First-principles data

Task: estimate the HSE06 on r2SCAN geometries result for a single Ga interstitial in amorphous sp² BN (charge +1, Fermi level at mid-gap, mean over cells' lowest sites) (remark: not checked against measurements; the glass is a bond-switching model; the glass settled further in some cells).
Answer: solution energy relative to a free Ga atom -3.06 eV

Task: estimate the r2SCAN on r2SCAN+rVV10 geometries result for one CH4 molecule in amorphous SiO2 with one OH group to six Si (modelled as Si36O75H6) (at one cell's lowest site, centred 3.13 Å from the nearest atom of the undisturbed glass, closest contact H to O 2.43 Å) (remark: not checked against measurements; the glass is a bond-switching model).
Answer: incorporation energy E_inc (free-gas reference, negative means bound) 0.00 eV

Q: What does DD-PBE0 on r2SCAN geometries give for an extra Ru atom in amorphous MgSiO3 (charge +1, Fermi level at mid-gap, mean over cells' lowest sites) (remark: not checked against measurements; a learned potential made the glass; the glass settled further in some cells)?
A: The solution energy relative to a free Ru atom is -2.66 eV.

Task: estimate the PBE0-D3(BJ) on r2SCAN+rVV10 geometries result for one CO molecule in hydrogenated amorphous silicon carbide (SiC:H) with 42% H (modelled as Si40C44H60) (at one cell's lowest site, centred 2.3 Å from the nearest atom of the undisturbed glass, closest contact C to H 2.46 Å) (remark: not checked against measurements; the glass is a bond-switching model; for the intact gas, which may also react with the glass).
Answer: incorporation energy E_inc (free-gas reference, negative means bound) -0.09 eV

Task: estimate the r2SCAN on r2SCAN+rVV10 geometries result for one He atom in sp²-bonded a-BN (at one cell's lowest site, centred 2.76 Å from the nearest atom of the undisturbed glass, closest contact He to B 2.76 Å) (remark: not checked against measurements; the glass is a bond-switching model).
Answer: incorporation energy E_inc (free-gas reference, negative means bound) 0.04 eV

Q: What does RPBE on r2SCAN geometries give for an extra Pt atom in amorphous Ta50Si20N30 (relaxed from the largest voids, mean over sites) (remark: not checked against measurements; a learned potential made the glass; the glass settled further at some sites)?
A: The solution energy relative to bulk Pt is -0.44 eV.

Task: estimate the RPBE on r2SCAN geometries result for a Cu-for-C substitution (Cu_C) in molybdenum monocarbide (space group P-6m2, no. 187) (remark: not checked against measurements).
Answer: defect formation energy of dissolved Cu, carbon chemical potential from diamond, Cu from its bulk 5.45 eV

Task: estimate the r²SCAN result for interstitial Rh in a-SiN:H with 20 at.% H (charge +3, Fermi level at mid-gap, mean over cells' lowest sites) (remark: not checked against measurements; the glass is a bond-switching model; the glass settled further in some cells; the guest binds to a flaw of the glass in some cells).
Answer: solution energy relative to bulk Rh 6.57 eV and solution energy relative to a free Rh atom 1.16 eV

Task: estimate the r2SCAN on r2SCAN+rVV10 geometries result for one CO molecule in organosilicate glass (SiCOH) with CH2 as a quarter of its bridges (modelled as Si32C16O48H32) (at one cell's lowest site, centred 2.76 Å from the nearest atom of the undisturbed glass, closest contact O to H 2.49 Å) (remark: not checked against measurements; the glass is a bond-switching model).
Answer: incorporation energy E_inc (free-gas reference, negative means bound) -0.07 eV

Q: What does r2SCAN+rVV10 on rescaled r2SCAN geometries give for F trapped at a vacancy of Pt in PtAl2 (space group Fm-3m) (F next to 2 Al, including the vacancy's formation, F taken from F2 gas, removed Pt referred to the pure element) (remark: not checked against measurements)?
A: The dissolution energy neglecting zero-point vibrations is -0.37 eV and the impurity solution energy after r2SCAN zero-point correction is -0.36 eV.

Task: estimate the r2SCAN+rVV10 result for one He atom in porous low-k organosilicate glass (SiCOH) with two methyl groups per three Si atoms (simulated as Si27C18O45H54) (at one cell's lowest site, centred 3.29 Å from the nearest atom of the undisturbed glass, closest contact He to O 3.29 Å) (remark: not checked against measurements; the glass is a bond-switching model).
Answer: incorporation energy E_inc (free-gas reference, negative means bound) -0.02 eV and zero-point vibrational energy (ZPVE) correction to the solution energy 0.01 eV

Task: estimate the r²SCAN result for B trapped at a vacancy in Pt (space group Fm-3m) (B next to 5 Pt, including the vacancy's formation, B taken from α-rhombohedral B) (remark: not checked against measurements; run without spin, though r2SCAN would give the crystal moments).
Answer: dissolution energy neglecting zero-point vibrations 0.04 eV